According to HSE06, Co4SrP3 [P4/mmm] (remark: doubtful: it includes the strain energy of another functional's geometry) has an E_f of -0.49 eV per atom.
At the HSE06 level, Cd2SiGeP3Bi [P1] shows an E_f of -0.06 eV per atom.
According to r2SCAN, Mn2PbF6 [P-31m] has an E_f of -2.79 eV per atom.
At the PBEsol level, HgZnRb2F6 [Fm-3m] shows an E_f of -2.26 eV per atom.
At the PBEsol+D3(BJ) level, C6H17PN2O5 [P-1] (remark: doubtful: it includes the strain energy of another functional's geometry) shows an E_f of -0.65 eV per atom.
At the BLYP level, Ag9Al5Ga [R3] (remark: doubtful: it includes the strain energy of another functional's geometry) shows an E_f of -0.02 eV per atom.
According to MS0, Al2BiLaO6 [P-3m1] (remark: doubtful: it includes the strain energy of another functional's geometry) has an E_f of -2.65 eV per atom.
At the SevenNet-l3i5 (machine-learned potential) level, CrV3N4 [R-3m] shows an E_f of -0.89 eV per atom.
At the GAM level, SbB2NAs2 [Imm2] shows an E_f of 0.41 eV per atom.
According to PBEsol, Sc2O3 [R-3c] has an E_f of -3.61 eV per atom. As measured, Sc2O3 (Ia-3) has a formation enthalpy of -1906.7 kJ/mol (298 K).
According to LDA, AlCuNiIr [Pmmm] has an E_f of -0.41 eV per atom.
According to HSE06, Cr2Nb2Ti3 [C2/m] has an E_f of 0.38 eV per atom.
At the WC level, Hg3ZnSTe3 [Pmm2] (remark: doubtful: it includes the strain energy of another functional's geometry) shows an E_f of -0.23 eV per atom.
At the PBEsol level, GaNi4Pt4 [I4/mmm] shows an E_f of -0.24 eV per atom.
According to TM, Sn2HfS5Se [Cm] (remark: doubtful: it includes the strain energy of another functional's geometry) has an E_f of -0.86 eV per atom.
According to HSE06, HfTiScN [P-3m1] has an E_f of -0.94 eV per atom.
At the LDA level, ZnCuRhHf [I-4m2] (remark: doubtful: it includes the strain energy of another functional's geometry) shows an E_f of -0.43 eV per atom.
According to r2SCAN+rVV10, Cu6Ni [Fmmm] (remark: doubtful: it includes the strain energy of another functional's geometry) has an E_f of 0.05 eV per atom.
According to r2SCAN, InAgTeSe [P1] (P1 configuration, 58% heteroatomic pairs) has an E_f of -0.44 eV per atom.
According to MACE-MPA-0 (machine-learned potential), La2Mg2Sb2P [I4/mmm] has an E_f of -0.88 eV per atom.
According to OFR2, Mg2Al [Cmcm] has an E_f of 0.03 eV per atom.
At the PET-OMat-S (machine-learned potential) level, Ni3Co4Ag [P3m1] shows an E_f of 0.12 eV per atom.
According to AM05, In3SiSn4 [Cmmm] (remark: doubtful: it includes the strain energy of another functional's geometry) has an E_f of 0.09 eV per atom.
At the SCAN level, TiNiCu2 [P21/m] (remark: doubtful: it includes the strain energy of another functional's geometry) shows an E_f of -0.17 eV per atom.
According to PBEsol, CdCu2SiS3Te [Cm] has an E_f of -0.42 eV per atom.
According to r2SCAN, ordered Zr0.75Ti0.25Sb [P-6m2] (P-6m2 configuration, 50% heteroatomic pairs) has an E_f of -0.72 eV per atom.
According to HSE06, Hf3GeO8 [I-42m] has an E_f of -3.14 eV per atom.
At the rSCAN level, CoAs [P63/mmc] (remark: doubtful: it includes the strain energy of another functional's geometry) shows an E_f of -0.20 eV per atom. Measurements on CoAs (Pnma) find a formation enthalpy of -56.9 kJ/mol.
At the vdW-DF level, GaIn7N5Sb3 [R3m] (remark: doubtful: it includes the strain energy of another functional's geometry) shows an E_f of 0.17 eV per atom.
At the optB88-vdW level, CuTi3 [Pm-3m] shows an E_f of 0.00 eV per atom.
At the LDA level, NbZrBaNaO6 [F-43m] (remark: doubtful: it includes the strain energy of another functional's geometry) shows an E_f of -3.22 eV per atom.
At the HSE06 level, Sn2IrLiO6 [R3] shows an E_f of -1.44 eV per atom.